Q: What does HSE06+D3(BJ) give for Sn3SeS5 (space group R3) (-1.5% uniaxial strain along [11-20])?
A: The calculated lowest direct band-gap energy E_dir is 2.136 eV, the elastic strain energy is 2.028 meV atom⁻¹ and the uniaxial stress (+ tensile, − compressive) is -1.955 GPa.